Computed values

r2SCAN meta-GGA gives VAu$_4$ (I4/m) (remark: not the ground state; without LO-TO splitting) a maximum zone-center phonon frequency (no LO-TO splitting) of 188 cm-1.